Calculations on an O atom (bonded to 3 Ga; 3.43 Å from the defect) at an O vacancy with one H 2.5 Å away (charge -1; as H on metal; the missing O was bonded to 2 Ga and 2 Zn; the metals nearest to the vacant site are Zn at 1.6 Å, Ga at 2.1 Å, Ga at 2.2 Å, Zn at 2.4 Å and Ga at 3.6 Å) in Ga-Zn-O in the amorphous phase (Ga:Zn at. ratio 2:1) with DFT-r2SCAN (remark: not checked against measurements; a learned potential made the glass; metals trap two of the electrons; without the cell's charged background, about 0.2 eV higher per unit of positive charge; with the core hole its sign may differ) yield an O 1s binding energy shift in the initial-state approximation, relative to the O mean in the pristine film of 0.29 eV and an initial-state O 1s core-level binding energy shift relative to the same atom in the defect-free structure of -0.12 eV.
Calculations on an O atom (bonded to 2 In and 2 Ga; to 2 In, 2 Ga and 1 Zn without the defect; 3.79 Å from the defect) at an O vacancy with one H 2.1 Å away (charge -1; as H on metal; the missing O was bonded to 2 Ga and 1 Zn; the metals nearest to the vacant site are Ga at 1.6 Å, Zn at 1.9 Å, Ga at 1.9 Å, Ga at 2.7 Å and Zn at 3.4 Å) in amorphous multicomponent oxide with In, Ga and Zn cations in a mole ratio of 2:1:1 with DFT-r2SCAN (remark: not checked against measurements; a learned potential made the glass; it may ionize in a larger cell; metals trap two of the electrons, and in HSE06 such forms are almost never as stable as charge +1; without the cell's charged background, about 0.2 eV higher per unit of positive charge; with the core hole its sign may differ) yield an O 1s binding energy shift in the initial-state approximation, relative to the O mean in the pristine film of 0.25 eV and an initial-state O 1s core-level binding energy shift relative to the same atom in the defect-free structure of 0.23 eV.
With DFT-r2SCAN, we obtain for an O atom (bonded to 2 In and 2 Zn; 2.63 Å from the defect) at an O vacancy holding two H (charge 0; as two H on metals; the missing O was bonded to 2 In and 2 Zn; nearest metals Zn at 1.9 Å, In at 2.4 Å, Zn at 2.6 Å, In at 2.8 Å and Zn at 3.0 Å) in In-Zn-O in the amorphous phase (In:Zn at. ratio 1:2) (remark: not checked against measurements; a learned potential made the glass; with the core hole its sign may differ) an O 1s binding energy shift in the initial-state approximation, relative to the O mean in the pristine film of 0.61 eV and an initial-state O 1s core-level binding energy shift relative to the same atom in the defect-free structure of 0.29 eV.
Calculations on an O atom (bonded to 3 Ga; 3.05 Å from the defect) at an O vacancy (charge 0; the missing O was bonded to 3 Ga; nearest metals Ga at 1.6 Å, Ga at 1.6 Å, Ga at 2.7 Å, Ga at 3.1 Å and Ga at 3.6 Å) in amorphous Ga2O3 with DFT-r2SCAN (remark: not checked against measurements; a learned potential made the glass; with the core hole its sign may differ) yield an O 1s binding energy shift in the initial-state approximation, relative to the O mean in the pristine film of 0.80 eV and an initial-state O 1s core-level binding energy shift relative to the same atom in the defect-free structure of 0.04 eV.
Calculations on an O atom (bonded to 2 Ga and 1 Zn; 3.84 Å from the defect) at an O vacancy holding two H (charge +2; as one H on metal and a hydroxyl; the missing O was bonded to 3 Ga; nearest metals Ga at 1.8 Å, Ga at 2.0 Å, Ga at 2.2 Å, Ga at 3.1 Å and Zn at 3.6 Å) in Ga-Zn-O in the amorphous phase (Ga:Zn at. ratio 5:1) with DFT-r2SCAN (remark: not checked against measurements; a learned potential made the glass; without the cell's charged background, about 0.2 eV higher per unit of positive charge; with the core hole its sign may differ) yield an O 1s binding energy shift in the initial-state approximation, relative to the O mean in the pristine film of 0.27 eV and an initial-state O 1s core-level binding energy shift relative to the same atom in the defect-free structure of 0.31 eV.
With DFT-r2SCAN, we obtain for an O atom (bonded to 2 In and 1 Ga; to 3 In and 1 Ga without the defect; 2.82 Å from the defect) at interstitial H (charge -1; as a hydroxyl; nearest metals Ga at 2.4 Å, In at 2.5 Å, In at 2.8 Å, In at 3.0 Å and In at 3.6 Å) in amorphous multicomponent oxide with In, Ga and Zn cations in a mole ratio of 3:2:1 (remark: not checked against measurements; a learned potential made the glass; it may ionize in a larger cell; metals trap two of the electrons, and in HSE06 such forms are almost never as stable as charge +1; without the cell's charged background, about 0.2 eV higher per unit of positive charge; with the core hole its sign may differ) an O 1s binding energy shift in the initial-state approximation, relative to the O mean in the pristine film of -1.04 eV and an initial-state O 1s core-level binding energy shift relative to the same atom in the defect-free structure of -0.95 eV.
Calculations on an O atom (bonded to 3 In; 3.28 Å from the defect) at an O vacancy holding two H (charge +2; as one H on metal and a hydroxyl; the missing O was bonded to 3 In; nearest metals In at 2.2 Å, In at 2.3 Å, In at 2.4 Å, In at 3.2 Å and In at 3.2 Å) in am-In2O3 with DFT-r2SCAN (remark: not checked against measurements; a learned potential made the glass; without the cell's charged background, about 0.2 eV higher per unit of positive charge; with the core hole its sign may differ) yield an O 1s binding energy shift in the initial-state approximation, relative to the O mean in the pristine film of 0.03 eV and an initial-state O 1s core-level binding energy shift relative to the same atom in the defect-free structure of -0.01 eV.
With DFT-r2SCAN, we obtain for an O atom (bonded to 1 Ga and 2 Zn; 2.88 Å from the defect) at an O vacancy (charge 0; the missing O was bonded to 1 Ga and 3 Zn; nearest metals Ga at 1.6 Å, Zn at 1.7 Å, Zn at 1.9 Å, Zn at 2.4 Å and Zn at 3.4 Å) in amorphous multicomponent oxide with In, Ga and Zn cations in a mole ratio of 2:1:3 (remark: not checked against measurements; a learned potential made the glass; with the core hole its sign may differ) an O 1s binding energy shift in the initial-state approximation, relative to the O mean in the pristine film of -0.26 eV and an initial-state O 1s core-level binding energy shift relative to the same atom in the defect-free structure of -0.10 eV.
With DFT-r2SCAN, we obtain for an O atom (neighbours Ga at 1.87 Å (which has 4 O), In at 2.04 Å (5 O), In at 2.04 Å (4 O); 2.4 Å from the defect) at an O vacancy holding one H (charge +1; as H on metal; the missing O was bonded to 4 In; nearest metals In at 2.1 Å, In at 2.3 Å, In at 2.3 Å, In at 2.5 Å and In at 3.1 Å) in amorphous In-Ga-Zn oxide (In:Ga:Zn = 3:1:1) (remark: not checked against measurements; a learned potential made the glass; without the cell's charged background, about 0.2 eV higher per unit of positive charge; with the core hole its sign may differ) an O 1s binding energy shift in the initial-state approximation, relative to the O mean in the pristine film of 0.22 eV and an initial-state O 1s core-level binding energy shift relative to the same atom in the defect-free structure of 0.49 eV.
Calculations on an O atom (neighbours Ga at 1.81 Å (which has 4 O), Zn at 1.89 Å (4 O), Zn at 1.98 Å (5 O)) in amorphous multicomponent oxide with In, Ga and Zn cations in a mole ratio of 1:4:1 (quenched structure 5, no defects) with DFT-r2SCAN (remark: not checked against measurements; a learned potential made the glass) yield an O 1s binding energy shift in the initial-state approximation, relative to the O mean in the pristine film of -0.44 eV.
With DFT-r2SCAN, we obtain for an O atom (bonded to 2 In and 2 Zn; 3.92 Å from the defect) at interstitial H (charge +1; as a hydroxyl; nearest metals Zn at 2.4 Å, Zn at 2.5 Å, Zn at 2.5 Å, Zn at 2.7 Å and In at 3.2 Å) in amorphous multicomponent oxide with In, Ga and Zn cations in a mole ratio of 1:1:4 (remark: not checked against measurements; a learned potential made the glass; without the cell's charged background, about 0.2 eV higher per unit of positive charge; with the core hole its sign may differ) an O 1s binding energy shift in the initial-state approximation, relative to the O mean in the pristine film of 0.13 eV and an initial-state O 1s core-level binding energy shift relative to the same atom in the defect-free structure of 0.07 eV.
Calculations on an O atom (bonded to 1 In and 3 Ga; to 3 Ga without the defect; 3.41 Å from the defect) at an O vacancy (charge +2; the missing O was bonded to 2 In and 2 Ga; nearest metals Ga at 1.7 Å, Ga at 2.2 Å, In at 2.5 Å, In at 2.9 Å and Ga at 3.1 Å) in amorphous In-Ga oxide (In:Ga = 1:5) with DFT-r2SCAN (remark: not checked against measurements; a learned potential made the glass; includes a lasting rearrangement of the glass; without the cell's charged background, about 0.2 eV higher per unit of positive charge; with the core hole its sign may differ) yield an O 1s binding energy shift in the initial-state approximation, relative to the O mean in the pristine film of -0.19 eV and an initial-state O 1s core-level binding energy shift relative to the same atom in the defect-free structure of -0.47 eV.
With DFT-r2SCAN, we obtain for an O atom (neighbours Zn at 1.91 Å (which has 4 O), Zn at 1.92 Å (4 O), Zn at 1.92 Å (4 O), Zn at 2.41 Å (4 O); 2.79 Å from the defect) at interstitial H (charge -1; as H on metal; nearest metals Zn at 1.6 Å, Zn at 1.6 Å, Zn at 2.8 Å, Zn at 2.9 Å and Zn at 3.2 Å) in Ga-Zn-O in the amorphous phase (Ga:Zn at. ratio 1:5) (remark: not checked against measurements; a learned potential made the glass; usually not the lowest form at this charge; includes a lasting rearrangement of the glass; without the cell's charged background, about 0.2 eV higher per unit of positive charge; with the core hole its sign may differ) an O 1s binding energy shift in the initial-state approximation, relative to the O mean in the pristine film of -0.55 eV and an initial-state O 1s core-level binding energy shift relative to the same atom in the defect-free structure of -0.77 eV.
With DFT-r2SCAN, we obtain for an O atom (bonded to 3 Ga; 2.95 Å from the defect) at an O vacancy (charge +2; the missing O was bonded to 1 Ga and 2 Zn; nearest metals Zn at 2.5 Å, Zn at 2.5 Å, Ga at 2.8 Å, Ga at 3.1 Å and Ga at 3.4 Å) in amorphous Ga-Zn oxide (Ga:Zn = 1:1) (remark: not checked against measurements; a learned potential made the glass; includes a lasting rearrangement of the glass; without the cell's charged background, about 0.2 eV higher per unit of positive charge; with the core hole its sign may differ) an O 1s binding energy shift in the initial-state approximation, relative to the O mean in the pristine film of 0.49 eV and an initial-state O 1s core-level binding energy shift relative to the same atom in the defect-free structure of 0.28 eV.
Calculations on an O atom (bonded to 3 Ga; 2.86 Å from the defect) at an O vacancy with one H 2.2 Å away (charge -1; as H on metal; the missing O was bonded to 3 Ga; the metals nearest to the vacant site are Ga at 1.6 Å, Ga at 1.6 Å, Ga at 2.5 Å, Ga at 3.2 Å and Ga at 3.3 Å) in amorphous multicomponent oxide with In, Ga and Zn cations in a mole ratio of 1:3:2 with DFT-r2SCAN (remark: not checked against measurements; a learned potential made the glass; metals trap two of the electrons, and in HSE06 such forms are almost never as stable as charge +1; without the cell's charged background, about 0.2 eV higher per unit of positive charge; with the core hole its sign may differ) yield an O 1s binding energy shift in the initial-state approximation, relative to the O mean in the pristine film of 0.26 eV and an initial-state O 1s core-level binding energy shift relative to the same atom in the defect-free structure of -0.31 eV.
With DFT-r2SCAN, we obtain for an O atom (bonded to 2 In and 1 Ga; 2.84 Å from the defect) at an O vacancy (charge 0; the missing O was bonded to 2 In and 2 Ga; nearest metals Ga at 1.7 Å, In at 2.3 Å, Ga at 2.4 Å, In at 2.5 Å and Ga at 3.5 Å) in amorphous In-Ga oxide (In:Ga = 3:1) (remark: not checked against measurements; a learned potential made the glass; the structure isn't a minimum in HSE06; it may ionize in a larger cell; with the core hole its sign may differ) an O 1s binding energy shift in the initial-state approximation, relative to the O mean in the pristine film of -0.09 eV and an initial-state O 1s core-level binding energy shift relative to the same atom in the defect-free structure of 0.01 eV.
Calculations on an O atom (bonded to 3 In and 1 Ga; to 2 In and 1 Ga without the defect; 3.78 Å from the defect) at interstitial H (charge -1; as a hydroxyl; nearest metals Ga at 2.4 Å, In at 2.5 Å, In at 2.6 Å, Ga at 2.6 Å and Ga at 2.8 Å) in In-Ga-O in the amorphous phase (In:Ga at. ratio 1:1) with DFT-r2SCAN (remark: not checked against measurements; a learned potential made the glass; it may ionize in a larger cell; metals trap two of the electrons, and in HSE06 such forms are almost never as stable as charge +1; includes a lasting rearrangement of the glass; without the cell's charged background, about 0.2 eV higher per unit of positive charge; with the core hole its sign may differ) yield an O 1s binding energy shift in the initial-state approximation, relative to the O mean in the pristine film of -0.05 eV and an initial-state O 1s core-level binding energy shift relative to the same atom in the defect-free structure of 0.07 eV.
Calculations on an O atom (bonded to 2 In and 2 Zn; 3.01 Å from the defect) at an O vacancy holding one H (charge -1; as H on metal; the missing O was bonded to 2 In and 2 Zn; nearest metals Zn at 1.8 Å, In at 2.3 Å, In at 2.4 Å, Zn at 2.7 Å and Zn at 3.6 Å) in In-Zn-O in the amorphous phase (In:Zn at. ratio 1:5) with DFT-r2SCAN (remark: not checked against measurements; a learned potential made the glass; it may ionize in a larger cell; metals trap two of the electrons, and in HSE06 such forms are almost never as stable as charge +1; without the cell's charged background, about 0.2 eV higher per unit of positive charge; with the core hole its sign may differ) yield an O 1s binding energy shift in the initial-state approximation, relative to the O mean in the pristine film of -0.14 eV and an initial-state O 1s core-level binding energy shift relative to the same atom in the defect-free structure of 0.04 eV.
Calculations on an O atom (bonded to 4 In; 2.90 Å from the defect) at an O vacancy holding one H (charge -1; as H on metal; the missing O was bonded to 4 In; nearest metals In at 1.6 Å, In at 2.0 Å, In at 2.3 Å, In at 2.7 Å and In at 3.8 Å) in amorphous multicomponent oxide with In, Ga and Zn cations in a mole ratio of 4:1:1 with DFT-r2SCAN (remark: not checked against measurements; a learned potential made the glass; it may ionize in a larger cell; metals trap two of the electrons, and in HSE06 such forms are almost never as stable as charge +1; without the cell's charged background, about 0.2 eV higher per unit of positive charge; with the core hole its sign may differ) yield an O 1s binding energy shift in the initial-state approximation, relative to the O mean in the pristine film of 0.19 eV and an initial-state O 1s core-level binding energy shift relative to the same atom in the defect-free structure of 0.13 eV.
Calculations on an O atom (bonded to 2 In and 2 Zn; 3.87 Å from the defect) at interstitial H (charge -1; as H on metal; nearest metals Ga at 1.7 Å, In at 1.9 Å, Ga at 2.8 Å, Ga at 3.0 Å and Ga at 3.0 Å) in amorphous multicomponent oxide with In, Ga and Zn cations in a mole ratio of 2:3:1 with DFT-r2SCAN (remark: not checked against measurements; a learned potential made the glass; usually not the lowest form at this charge; without the cell's charged background, about 0.2 eV higher per unit of positive charge; with the core hole its sign may differ) yield an O 1s binding energy shift in the initial-state approximation, relative to the O mean in the pristine film of -0.17 eV and an initial-state O 1s core-level binding energy shift relative to the same atom in the defect-free structure of -0.22 eV.
Calculations on an O atom (bonded to 1 In, 2 Ga and 1 Zn; 3.92 Å from the defect) at an O vacancy with one H 4.3 Å away (charge -1; as H on metal; the missing O was bonded to 2 In and 2 Zn; the metals nearest to the vacant site are In at 1.7 Å, Zn at 1.9 Å, Zn at 2.0 Å, Zn at 2.6 Å and Zn at 3.3 Å) in amorphous multicomponent oxide with In, Ga and Zn cations in a mole ratio of 1:1:2 with DFT-r2SCAN (remark: not checked against measurements; a learned potential made the glass; it may ionize in a larger cell; metals trap two of the electrons, and in HSE06 such forms are almost never as stable as charge +1; includes a lasting rearrangement of the glass; without the cell's charged background, about 0.2 eV higher per unit of positive charge; with the core hole its sign may differ) yield an O 1s binding energy shift in the initial-state approximation, relative to the O mean in the pristine film of 0.59 eV and an initial-state O 1s core-level binding energy shift relative to the same atom in the defect-free structure of 0.06 eV.
With DFT-r2SCAN, we obtain for an O atom (bonded to 2 In and 1 Ga; 2.51 Å from the defect) at interstitial H (charge -1; as H on metal; nearest metals In at 1.8 Å, Ga at 2.3 Å, In at 2.9 Å, In at 2.9 Å and In at 3.7 Å) in amorphous multicomponent oxide with In, Ga and Zn cations in a mole ratio of 10:1:1 (remark: not checked against measurements; a learned potential made the glass; usually not the lowest form at this charge; without the cell's charged background, about 0.2 eV higher per unit of positive charge; with the core hole its sign may differ) an O 1s binding energy shift in the initial-state approximation, relative to the O mean in the pristine film of -0.55 eV and an initial-state O 1s core-level binding energy shift relative to the same atom in the defect-free structure of -0.23 eV.
Calculations on an O atom (bonded to 3 In and 1 Ga; 2.75 Å from the defect) at interstitial H (charge -1; as H on metal; nearest metals Ga at 1.8 Å, In at 1.9 Å, Ga at 2.5 Å, Ga at 2.9 Å and Ga at 3.1 Å) in In-Ga-O in the amorphous phase (In:Ga at. ratio 2:1) with DFT-r2SCAN (remark: not checked against measurements; a learned potential made the glass; usually not the lowest form at this charge; without the cell's charged background, about 0.2 eV higher per unit of positive charge; with the core hole its sign may differ) yield an O 1s binding energy shift in the initial-state approximation, relative to the O mean in the pristine film of 0.27 eV and an initial-state O 1s core-level binding energy shift relative to the same atom in the defect-free structure of -0.11 eV.
Calculations on an O atom (bonded to 1 Ga and 2 Zn; to 2 Ga and 2 Zn without the defect; 3.40 Å from the defect) at an O vacancy (charge 0; the missing O was bonded to 2 Ga and 1 Zn; nearest metals Zn at 1.5 Å, Ga at 1.9 Å, Ga at 2.4 Å, Zn at 3.2 Å and Zn at 3.4 Å) in Ga-Zn-O in the amorphous phase (Ga:Zn at. ratio 1:2) with DFT-r2SCAN (remark: not checked against measurements; a learned potential made the glass; with the core hole its sign may differ) yield an O 1s binding energy shift in the initial-state approximation, relative to the O mean in the pristine film of -0.41 eV and an initial-state O 1s core-level binding energy shift relative to the same atom in the defect-free structure of -0.48 eV.
With DFT-r2SCAN, we obtain for an O atom (bonded to 3 In and 1 Zn; 2.93 Å from the defect) at an O vacancy holding one H (charge +1; as H on metal; the missing O was bonded to 2 In and 2 Zn; nearest metals Zn at 1.9 Å, In at 2.1 Å, Zn at 2.6 Å, In at 3.0 Å and In at 3.6 Å) in In-Zn-O in the amorphous phase (In:Zn at. ratio 1:1) (remark: not checked against measurements; a learned potential made the glass; without the cell's charged background, about 0.2 eV higher per unit of positive charge; with the core hole its sign may differ) an O 1s binding energy shift in the initial-state approximation, relative to the O mean in the pristine film of 0.01 eV and an initial-state O 1s core-level binding energy shift relative to the same atom in the defect-free structure of 0.03 eV.
With DFT-r2SCAN, we obtain for an O atom (bonded to 3 In and 1 Ga; 2.95 Å from the defect) at an O vacancy with one H 3.4 Å away (charge -1; as H on metal; the missing O was bonded to 2 Ga and 2 Zn; the metals nearest to the vacant site are Zn at 1.3 Å, Zn at 1.6 Å, Ga at 2.3 Å, In at 2.8 Å and Ga at 3.2 Å) in amorphous InGaZnO4 generated with a cooling rate of 3 K/ps (remark: not checked against measurements; a learned potential made the glass; it may ionize in a larger cell; metals trap two of the electrons, and in HSE06 such forms are almost never as stable as charge +1; without the cell's charged background, about 0.2 eV higher per unit of positive charge; with the core hole its sign may differ) an O 1s binding energy shift in the initial-state approximation, relative to the O mean in the pristine film of 0.46 eV and an initial-state O 1s core-level binding energy shift relative to the same atom in the defect-free structure of 0.03 eV.
With DFT-r2SCAN, we obtain for an O vacancy holding two H (charge +2) in amorphous In-Ga oxide (In:Ga = 1:2) (remark: not checked against measurements; a learned potential made the glass; without the cell's charged background, about 0.2 eV higher per unit of positive charge; with the core hole its sign may differ; some sites aren't minima in HSE06; some sites include a lasting rearrangement of the glass) an initial-state O 1s BE shift (avg. over non-OH O within 4 Å of the defect vs. same atoms without it, avg. of 8 sites) of 0.15 eV, an initial-state O 1s ⟨E_B(with defect) − E_B(without defect)⟩ over the same non-OH O atoms within 4 Å of the defect (minimum of 8 sites) of 0.07 eV and a maximum over 8 defect sites of the mean initial-state O 1s core-level binding-energy shift of non-hydroxyl O atoms within 4 Å of the defect, relative to the same atoms without the defect of 0.25 eV.
Calculations on an O atom (bonded to 3 In and 1 Zn; 3.97 Å from the defect) at an O vacancy holding one H (charge -1; as H on metal; the missing O was bonded to 3 In; nearest metals In at 1.7 Å, In at 1.9 Å, In at 2.2 Å, In at 3.3 Å and In at 3.7 Å) in In-Zn-O in the amorphous phase (In:Zn at. ratio 2:1) with DFT-r2SCAN (remark: not checked against measurements; a learned potential made the glass; it may ionize in a larger cell; metals trap two of the electrons, and in HSE06 such forms are almost never as stable as charge +1; without the cell's charged background, about 0.2 eV higher per unit of positive charge; with the core hole its sign may differ) yield an O 1s binding energy shift in the initial-state approximation, relative to the O mean in the pristine film of -0.07 eV and an initial-state O 1s core-level binding energy shift relative to the same atom in the defect-free structure of -0.07 eV.
Calculations on an O atom (bonded to 1 Ga and 2 Zn; 3.88 Å from the defect) at an O vacancy (charge +2; the missing O was bonded to 1 Ga and 2 Zn; nearest metals Zn at 1.8 Å, Ga at 2.4 Å, Zn at 2.5 Å, Zn at 2.7 Å and Ga at 2.8 Å) in amorphous multicomponent oxide with In, Ga and Zn cations in a mole ratio of 1:3:6 with DFT-r2SCAN (remark: not checked against measurements; a learned potential made the glass; includes a lasting rearrangement of the glass; without the cell's charged background, about 0.2 eV higher per unit of positive charge; with the core hole its sign may differ) yield an O 1s binding energy shift in the initial-state approximation, relative to the O mean in the pristine film of -0.13 eV and an initial-state O 1s core-level binding energy shift relative to the same atom in the defect-free structure of 0.03 eV.